First-principles data

## Mn$_5$Y$_2$B$_4$ [Fmmm]
r²SCAN results
Re(ε) at 633 nm: 4.8
ε$_2$ at 633 nm: 17